Computed values

Sr₄Pd₄Si [P4₂/n]
functional: r²SCAN
average Bader volume of Sr: 21.8 Å^3
average Bader volume of Pd: 34.1 Å^3
average Bader volume of Si: 16.8 Å^3

MgTiAu6 [C2/m]
functional: r²SCAN
magnitude of the Ti quadrupole coupling constant: 10.5 MHz
highest ν_NQR(Ti): 2.16 MHz

Y4ScZn [P4/mmm]
functional: r²SCAN
plasma frequency ω_p: 2.51 eV
root-mean-square Fermi velocity: 2.64 ×10⁵ m/s
interconnect figure of merit ρλ: 22.2 ×10⁻¹⁶ Ω m²
smallest intraband plasma frequency: 0.72 eV
ω_p,max: 3.04 eV
ρλ along the most favorable axis: 15.3 ×10⁻¹⁶ Ω m²

Sc2AsSe [P63/mmc]
functional: r²SCAN
plasma frequency ω_p: 3.59 eV
root-mean-square Fermi velocity: 4.35 ×10⁵ m/s
interconnect figure of merit ρλ: 17.5 ×10⁻¹⁶ Ω m²
smallest intraband plasma frequency: 1.91 eV
ω_p,max: 4.19 eV
ρλ along the most favorable axis: 13.3 ×10⁻¹⁶ Ω m²

Ba₃Fe₂NpO₉ [P3̄m1]
functional: r²SCAN+U shifted to the HSE06 gap
zero-frequency electronic refractive index: 2.20
electronic part of the relative permittivity (ε_el): 4.86
refractive index at 589 nm: 2.29
long-wavelength birefringence: 0.006
birefringence (λ = 589 nm): 0.008
V-number: 19

Cu₂Ag₂AuZn₂ [C2/m]
functional: r²SCAN
electronic DOS at the Fermi energy: 0.24 per eV per atom

NbVSn [I4mm]
functional: r²SCAN
unscreened Drude plasma energy: 3.24 eV
energy of the lowest-lying plasmon: 18.12 eV
solar energy absorption of an opaque layer: 44 %
visible transmittance T_vis at a film thickness of 10 nm: 17 %
bandwidth of hyperbolic dispersion: 0.00 eV
interband ε_2 averaged over 800–2500 nm: 33

MnSb₂N₄H₈S₄ [C2/c]
functional: r²SCAN+rVV10
incompressibility: 30 GPa